Computed values

amorphous In-Ga-Zn oxide (In:Ga:Zn = 5:1:6), O atom (bonded to 3 In and 1 Zn; 3.41 Å from the defect) at interstitial H (charge -1; as H on metal; nearest metals In at 1.8 Å, In at 1.9 Å, In at 2.8 Å, Ga at 3.1 Å and In at 3.5 Å) by r2SCAN meta-GGA (remark: such values missed their lab check; a learned potential made the glass; usually not the lowest form at this charge; includes a lasting rearrangement of the glass) -> nuclear quadrupole coupling constant C_Q of ¹⁷O -2.12 MHz, quadrupolar asymmetry parameter ηQ 0.67
amorphous In-Ga-Zn-O (In:Ga:Zn = 3:2:1), O atom (bonded to 2 In, 1 Ga and 1 Zn; 3.98 Å from the defect) at interstitial H (charge +1; as a hydroxyl; nearest metals Ga at 2.2 Å, Ga at 2.4 Å, Zn at 2.5 Å, In at 3.0 Å and In at 3.0 Å) by r2SCAN meta-GGA (remark: such values missed their lab check; a learned potential made the glass) -> nuclear quadrupole coupling constant C_Q of ¹⁷O -2.50 MHz, quadrupolar asymmetry parameter ηQ 0.85
amorphous In-Ga-Zn-O (In:Ga:Zn = 3:1:1), O atom (bonded to 3 In at 2.06 to 2.16 Å), defect-free, quenched sample 6 by r2SCAN with semicore states (remark: such values missed their lab check; a learned potential made the glass; the sign means little, as η is near 1) -> nuclear quadrupole coupling constant C_Q of ¹⁷O 4.10 MHz
amorphous In-Ga-Zn oxide (In:Ga:Zn = 2:3:1), O atom (bonded to 1 In and 2 Ga; 3.77 Å from the defect) at interstitial H (charge -1; as a hydroxyl; nearest metals Ga at 2.3 Å, Ga at 2.4 Å, In at 2.7 Å, In at 2.8 Å and In at 3.0 Å) by LAK on r2SCAN geometries (remark: such values missed their lab check; a learned potential made the glass; metals trap two of the electrons, and in HSE06 such forms are almost never as stable as charge +1; includes a lasting rearrangement of the glass) -> nuclear quadrupole coupling constant C_Q of ¹⁷O 3.83 MHz
amorphous Ga-Zn oxide (Ga:Zn = 2:1), O atom (bonded to 2 Ga and 1 Zn; 3.17 Å from the defect) at an O vacancy (charge +2; the missing O was bonded to 3 Ga; nearest metals Ga at 2.0 Å, Ga at 2.5 Å, Ga at 3.1 Å, Ga at 3.5 Å and Ga at 3.5 Å) by LAK on r2SCAN geometries (remark: such values missed their lab check; a learned potential made the glass) -> nuclear quadrupole coupling constant C_Q of ¹⁷O 4.96 MHz
a-InGaO (In:Ga = 1:5), O atom (bonded to 1 In and 2 Ga; 3.23 Å from the defect) at an O vacancy (charge 0; the missing O was bonded to 3 Ga; nearest metals Ga at 1.5 Å, Ga at 1.8 Å, Ga at 2.4 Å, Ga at 2.9 Å and In at 3.6 Å) by LAK on r2SCAN geometries (remark: such values missed their lab check; a learned potential made the glass) -> nuclear quadrupole coupling constant C_Q of ¹⁷O 4.39 MHz
a-GaZnO (Ga:Zn = 5:1), O atom (bonded to 3 Ga; 2.67 Å from the defect) at an O vacancy (charge 0; the missing O was bonded to 2 Ga and 1 Zn; nearest metals Ga at 1.6 Å, Ga at 1.7 Å, Zn at 2.6 Å, Ga at 3.0 Å and Ga at 3.3 Å) by r2SCAN meta-GGA (remark: such values missed their lab check; a learned potential made the glass) -> nuclear quadrupole coupling constant C_Q of ¹⁷O 4.75 MHz, quadrupolar asymmetry parameter ηQ 0.57
a-InZnO (In:Zn = 5:1), O atom (bonded to 3 In at 2.03 to 2.11 Å), defect-free, quenched sample 5 by LAK on r2SCAN geometries (remark: such values missed their lab check; a learned potential made the glass) -> nuclear quadrupole coupling constant C_Q of ¹⁷O 2.53 MHz
a-InGaO (In:Ga = 2:1), O atom (bonded to 2 In and 1 Ga; 2.70 Å from the defect) at interstitial H (charge -1; as a hydroxyl; nearest metals Ga at 2.4 Å, In at 2.5 Å, In at 2.7 Å, In at 2.9 Å and In at 3.0 Å) by r2SCAN meta-GGA (remark: such values missed their lab check; a learned potential made the glass; the structure isn't a minimum in HSE06; it may ionize in a larger cell; metals trap two of the electrons, and in HSE06 such forms are almost never as stable as charge +1) -> nuclear quadrupole coupling constant C_Q of ¹⁷O 4.41 MHz, quadrupolar asymmetry parameter ηQ 0.20
amorphous In-Ga-Zn oxide (In:Ga:Zn = 1:3:6), O atom (bonded to 1 In, 1 Ga and 1 Zn; 2.59 Å from the defect) at an O vacancy (charge 0; the missing O was bonded to 1 Ga and 3 Zn; nearest metals Zn at 1.5 Å, Ga at 1.6 Å, Zn at 2.0 Å, Zn at 2.7 Å and Zn at 3.5 Å) by HSE06 on r2SCAN geometries (remark: such values missed their lab check; a learned potential made the glass) -> nuclear quadrupole coupling constant C_Q of ¹⁷O 5.47 MHz
amorphous In-Ga-Zn oxide (In:Ga:Zn = 2:1:3), O atom (neighbours Ga at 1.89 Å (which has 5 O), Zn at 2.07 Å (4 O), In at 2.13 Å (5 O); 2.5 Å from the defect) at interstitial H (charge -1; as H on metal; nearest metals In at 1.8 Å, Ga at 1.9 Å, Zn at 2.5 Å, Zn at 3.2 Å and In at 3.3 Å) by r2SCAN meta-GGA (remark: such values missed their lab check; a learned potential made the glass; usually not the lowest form at this charge; includes a lasting rearrangement of the glass) -> nuclear quadrupole coupling constant C_Q of ¹⁷O 5.16 MHz, quadrupolar asymmetry parameter ηQ 0.65
amorphous Ga-Zn oxide (Ga:Zn = 1:5), O atom (bonded to 4 Zn; to 5 Zn without the defect; 3.02 Å from the defect) at interstitial H (charge +1; as a hydroxyl; nearest metals Zn at 2.5 Å, Zn at 2.5 Å, Zn at 2.6 Å, Zn at 2.8 Å and Zn at 2.9 Å) by r2SCAN meta-GGA (remark: such values missed their lab check; a learned potential made the glass; includes a lasting rearrangement of the glass) -> nuclear quadrupole coupling constant C_Q of ¹⁷O -2.60 MHz, quadrupolar asymmetry parameter ηQ 0.46